We ran r2SCAN+U on monoclinic Na4Fe2O5 (space group P21/c) and found that its C46 is -8.6 GPa.
We ran r2SCAN+rVV10 on La4BiSbSe2 (space group P2/m) and found that its C46 is 22.7 GPa.
When triclinic BaSc2(SeO3)4 (space group P-1) is calculated with r2SCAN meta-GGA, the C45 is 4.5 GPa, the C46 is -3.6 GPa and the C56 is 10.4 GPa.
When orthorhombic Ca2Zn3 (space group Immm) is calculated with r2SCAN meta-GGA, the C11 is 98.8 GPa, the C12 is 37.5 GPa, the C13 is 17.5 GPa, the C22 is 70.1 GPa, the C23 is 24.5 GPa and the C33 is 79.0 GPa.
We ran r2SCAN+U on triclinic MgMn5Ti(PO4)6 (space group P1) and found that its C45 is 2.4 GPa, its C46 is -3.9 GPa and its C56 is 7.9 GPa.
When TiTa6Rh (space group Amm2) is calculated with r2SCAN meta-GGA, the C11 is 290 GPa, the C12 is 153 GPa, the C13 is 171 GPa, the C22 is 293 GPa, the C23 is 146 GPa and the C33 is 302 GPa.
When orthorhombic SrCa2S3 (space group Immm) is calculated with r2SCAN meta-GGA, the C44 is 32.1 GPa, the C55 is 53.0 GPa and the C66 is 32.4 GPa.
When monoclinic Ba2CuFe2F14 (space group C2/c) is calculated with r2SCAN+U (remark: elastically unstable), the C46 is 1.4 GPa.
We ran r2SCAN+rVV10 on monoclinic BaLaSb2Se6 (space group P21/c) and found that its C44 is 22.5 GPa, its C55 is 34.7 GPa, its C66 is 18.0 GPa, its C15 is 1.2 GPa, its C25 is -0.1 GPa and its C35 is 2.6 GPa.
We ran r2SCAN+rVV10 on monoclinic BaInGe2S6 (space group C2/c) and found that its C11 is 71.0 GPa, its C12 is 30.5 GPa, its C13 is 34.3 GPa, its C22 is 66.8 GPa, its C23 is 45.2 GPa and its C33 is 78.8 GPa.
We ran r2SCAN meta-GGA on orthorhombic TiNiAs (space group Pnma) and found that its C11 is 272 GPa, its C12 is 133 GPa, its C13 is 106 GPa, its C22 is 266 GPa, its C23 is 147 GPa and its C33 is 286 GPa.
When triclinic AuInSe2 (space group P-1) is calculated with r2SCAN+rVV10, the C44 is 10.8 GPa, the C55 is 2.4 GPa, the C66 is 14.1 GPa, the C14 is -3.4 GPa, the C15 is -0.6 GPa and the C16 is -2.5 GPa.
When orthorhombic Ag2BiInS4 (space group Pmn21) is calculated with r2SCAN+rVV10, the C44 is 4.4 GPa, the C55 is 11.1 GPa and the C66 is 13.6 GPa.
When monoclinic Ca3Mg2Sn4 (space group C2/m) is calculated with r2SCAN meta-GGA, the C46 is -0.3 GPa.
When orthorhombic CaLaPd2 (space group Amm2) is calculated with r2SCAN meta-GGA, the C11 is 87.7 GPa, the C12 is 55.5 GPa, the C13 is 51.2 GPa, the C22 is 83.4 GPa, the C23 is 39.0 GPa and the C33 is 91.8 GPa.
We ran r2SCAN meta-GGA on La2CoGa2 (space group P-1) and found that its C24 is 4.2 GPa, its C25 is -4.5 GPa, its C26 is -0.4 GPa, its C34 is 3.9 GPa, its C35 is -15.0 GPa and its C36 is 0.1 GPa.
When SrNb4O8 (space group Cm) is calculated with r2SCAN meta-GGA, the C44 is 99.9 GPa, the C55 is 115 GPa, the C66 is 103 GPa, the C15 is -41.7 GPa, the C25 is -9.6 GPa and the C35 is -35.9 GPa.
When monoclinic Li4Mn3V(PO4)4 (space group Pm) is calculated with r2SCAN+U, the C46 is -2.5 GPa.
We ran r2SCAN meta-GGA on La2Au4GaGe3 (space group P-4m2) and found that its C11 is 146 GPa, its C12 is 65.9 GPa, its C13 is 89.2 GPa, its C33 is 135 GPa, its C44 is 43.7 GPa and its C66 is 33.8 GPa.
When hexagonal TiNbAlC (space group P-6m2) is calculated with r2SCAN meta-GGA, the C11 is 337 GPa, the C12 is 90.0 GPa, the C13 is 93.9 GPa, the C33 is 294 GPa and the C44 is 133 GPa.
When tetragonal Be2SnSiAs4 (space group I-4) is calculated with r2SCAN meta-GGA, the C16 is 0.5 GPa.
When tetragonal CaPtAuAl2 (space group I4mm) is calculated with r2SCAN meta-GGA, the C11 is 110 GPa, the C12 is 83.4 GPa, the C13 is 85.5 GPa, the C33 is 146 GPa, the C44 is 35.6 GPa and the C66 is 33.9 GPa.
When orthorhombic Ni5SnAs2 (space group Immm) is calculated with r2SCAN meta-GGA, the C11 is 218 GPa, the C12 is 130 GPa, the C13 is 127 GPa, the C22 is 223 GPa, the C23 is 126 GPa and the C33 is 253 GPa.
When monoclinic MgNi3Al9 (space group C2/m) is calculated with r2SCAN meta-GGA, the C46 is 0.7 GPa.